DFT results

[DFT-PBEsol] PtRu₃Lu₂ (space group R3̄m, rhombohedral): bulk modulus = 197 GPa
[DFT (LDA)] Sb₂SeSTe (space group Cc, monoclinic) (remark: doubtful: it relaxed to a cell whose proportions differ from the given one's by over 8%): bulk modulus = 23 GPa